First-principles data

revPBE predicts that a neutral Al-on-Sc antisite in ScGa2AlO6 (R3) (40-atom cell, from the pure elements) (remark: doubtful: it includes the strain energy of another functional's geometry) has a defect formation enthalpy ΔHf of 1.4 eV.